Crystal; Space group; System; Functional; Remark; Voronoi atomic spin population ρ [electrons]
monoclinic HfO2; P21/c; In on Hf's site next to Ti on Hf's site, charge 0, spin 1/2, about C1 symmetry, nucleus: Hf with 7 O at 2.04 to 2.21 Å, 2.21 Å from the atom with the most spin; DD-PBE0 on HSE06 geometries; a lower, rearranged state exists; -0.011
tetragonal hafnium(IV) silicate; I41/amd, No. 141; boron–yttrium complex (B_Si–Y_Hf), charge -1, spin 1/2, about Cs symmetry, nucleus: O with 1 B at 1.48 Å, 1 Hf at 2.20 Å and 1 Y at 2.44 Å, with the most spin; r2SCAN on HSE06 geometries; -; 0.462
4H-SiC; P63mc; vanadium (V, which isn't a vacancy) on Si's site next to a vacancy of C, 4H polytype, charge 0, spin 1/2, on the hexagonal site of C and the hexagonal site of Si, about Cs symmetry, nucleus: Si with 4 C at 1.87 to 1.90 Å, 3.13 Å from the atom with the most spin, mean of 4 alike; r2SCAN on HSE06 geometries; -; 0.006
hafnium zirconate; Pc, No. 7; silicon–tantalum complex (Si_Hf–Ta_Hf), polar orthorhombic phase, Hf and Zr in alternate (001) planes, charge 0, spin 1/2, about C1 symmetry, nucleus: Ta with 7 O at 1.95 to 2.39 Å, part of the defect and with the most spin; PBEsol on HSE06 geometries; this charge is never the stable one; 0.514